First-principles data

A 2D slab of ordered SnS₁.₅Se₀.₅ was studied in DFT-LDA (remark: doubtful), where its ionization potential equals 6.42 eV.
Ge3SiO8 (Cmmm) (+1.5% biaxial strain in the (001) plane, other dimensions held) was studied in DFT (PBE), where its electron effective mass m* equals 0.24 mₑ.
Mg₂TiSnO₆ (R3, #146) was studied in MACE-MPA-0 (machine-learned potential), where its arithmetic mean of the Voigt and Reuss shear moduli equals 75.29 GPa, its VRH-averaged elastic modulus E equals 194.1 GPa, its single-crystal elastic constant C11 equals 286.7 GPa, its single-crystal elastic constant C12 equals 124.5 GPa, its single-crystal elastic constant C13 equals 83.01 GPa and its single-crystal elastic constant C33 equals 239.1 GPa.
Within r2SCAN meta-GGA, MgInAlO4 (Imma) (-1.5% biaxial strain in the (001) plane) is found to have a lattice parameter a of 5.832 Å, a lattice parameter b of 6.035 Å, a cell parameter along the c axis of 8.722 Å, a volumetric mass density of 4.979 g cm⁻³, a mean nearest-neighbour (NN) spacing of 1.969 Å and a minimum first-shell coordination distance d_min of Al of 1.922 Å.
Al₂B₂N₃P (P3m1, #156) was studied in DFT (PBEsol), where its calculated band-gap energy equals 0.72 eV.
NbMo3 (P2/m) was studied in PET-OMAD-S (machine-learned potential), where its bulk modulus equals 234 GPa.
Within DFT (PBEsol), TaO₂Br (P4/mmm, #123) (remark: doubtful: it includes the strain energy of another functional's geometry) is found to have a formation energy from the elements of -2.17 eV atom⁻¹.
In₂GaAl₃Sb₆ (P3m1, #156) was studied in DFT (PBE), where its arithmetic mean of the Voigt and Reuss shear moduli equals 24.01 GPa, its VRH-averaged elastic modulus E equals 60.73 GPa, its single-crystal elastic constant C11 equals 77.80 GPa, its single-crystal elastic constant C12 equals 29.93 GPa, its single-crystal elastic constant C13 equals 20.03 GPa and its single-crystal elastic constant C33 equals 91.46 GPa.
Within SevenNet-l3i5 (machine-learned potential), ScGeSe₂I (I4̄m2, #119) is found to have a cell volume per atom of 31.4 Å³/atom.
ordered In₀.₅Sc₀.₅N (P3m1, #156) was studied in DFT (PBEsol), where its wavenumber of the lowest-lying optical phonon at the Brillouin zone centre (negative if imaginary) equals 121.6 cm^-1 and its average ε∞ equals 6.930.
Within DFT (PBEsol), FeS2 (Pnnm) (on the lattice of FeSe2) (remark: doubtful: the gap is so narrow that the bands may be inverted) is found to have an electron effective mass m* of 1.53 mₑ.
Within rev-vdW-DF2, SbB₂N₃ (Cmcm, #63) is found to have a volumetric mass density of 4.584 g cm⁻³, a mean nearest-neighbour (NN) spacing of 1.554 Å, a lattice parameter a of 2.711 Å, a lattice parameter b of 16.01 Å, a cell parameter along the c axis of 6.190 Å and a mean Sb-site bond distance (CN = 3) of 2.113 Å.
Within DFT (PBEsol), Ti3Nb (Pm-3m) is found to have a DOS within ~0.2 eV of EF of 1.605 states/eV per atom and a mean magnitude of the group velocity on the Fermi surface of 3.367 10⁵ m/s.
Within DFT (PBEsol), ZrSi4Ge5 (Imm2) is found to have a cell volume per atom of 22.7 Å³/atom.
WO₃ (P4̄2₁m, #113) was studied in BLYP (remark: doubtful), where its electron effective mass m* equals 0.35 mₑ. In the lab, WO3 (P21/c) shows an electron mass of 0.9 m_e (298 K, approximate value).
Within mBJ, ordered Mg₀.₂₅Cd₀.₂₅Zn₀.₅S (P3m1, #156) (under biaxial strain of -1% in the (0001) plane) is found to have a calculated band-gap energy of 3.16 eV.
Within DFT (PBEsol), ordered HgS₀.₅Se₀.₅ (Cm, #8) is found to have a cell volume per atom of 27.3 Å³/atom.
TiSe (Pnma, #62) (+2.4% uniaxial strain parallel to [100]) was studied in DFT (PBEsol), where its maximum distance from Se to its first-shell neighbors equals 2.701 Å and its mean transverse normal strain equals -0.985 %.
LiCa₂LaTi₄O₁₂ (I4/mmm, #139) (external pressure of 8 GPa) was studied in DFT-LDA, where its lattice parameter a equals 5.332 Å, its cell parameter along the c axis equals 15.09 Å, its volumetric mass density equals 4.717 g cm⁻³, its mean nearest-neighbour (NN) spacing equals 2.035 Å, its minimum first-shell coordination distance d_min of Li equals 2.666 Å and its maximum distance from Li to its first-shell neighbors equals 2.713 Å.
Within DFT (PBEsol), CdBi₅ (P6̄2m, #189) (external pressure of 6 GPa) is found to have a cell volume per atom of 26.7 Å³/atom.
MoReSn₂S₈ (P3m1, #156) (under biaxial strain of +3% in the (0001) plane) was studied in PBE+D3(BJ), where its ε⊥ (normal to the (0001) plane) equals -1.197 %.
Ba₂Sb₂O₅ (P2₁/c, #14) was studied in DFT (PBE), where its calculated band-gap energy equals 1.83 eV.
Within GW (G0W0@PBEsol), MgAl₂SiO₆ (P3̄m1, #164) (under biaxial strain of +1.5% in the (0001) plane) is found to have a calculated band-gap energy of 3.54 eV.
Within vdW-DF-cx, ordered W₀.₅Mo₀.₅N (P6̄m2, #187) (P6̄m2 ordering, 6% unlike pairs) (remark: doubtful: it includes the strain energy of another functional's geometry) is found to have an energy per atom referenced to the P6̄m2-ordered phase with 12% unlike pairs of 1.870 meV per atom.